Calculated properties

Formula & Symmetry & System & Theory & Remark & Result \\
\hline
rutile (TiO$_2$) & - & Tc$_\text{Ti}$ center, charge 0, spin 3/2, about D2h symmetry, nucleus: O with 2 Ti at 1.94 to 1.96 Å and 1 Tc at 1.99 Å, 1.99 Å from the atom with the most spin, mean of 4 alike & r2SCAN on HSE06 geometries & the sign means little, as η is near 1 & quadrupole coupling eQVzz/h of ¹⁷O -2.55 MHz \\
monoclinic ZrO$_2$ & P2$_1$/c & V$_\text{O}$–Nb$_\text{Zr}$ pair, charge -1, spin 1, on the O site with 4 Zr at a mean 2.21 Å, about C1 symmetry, nucleus: O with 3 Zr at 2.14 to 2.23 Å and 1 Nb at 2.25 Å, 2.25 Å from the atom with the most spin & r2SCAN on HSE06 geometries & - & quadrupole coupling eQVzz/h of ¹⁷O -1.15 MHz; net spin on the atom (in its Voronoi cell) 0.061 electrons \\
ferroelectric orthorhombic HfO$_2$ & - & Sc$_\text{Hf}$ center, charge 0, spin 1/2, about C1 symmetry, nucleus: O with 2 Hf at 2.02 to 2.11 Å and 1 Sc at 2.16 Å, 2.68 Å from the atom with the most spin & HSE06 hybrid DFT & a lower, rearranged state exists; the electron may be partly the host's own; the sign means little, as η is near 1 & quadrupole coupling eQVzz/h of ¹⁷O -0.97 MHz; field-gradient asymmetry η 0.95 \\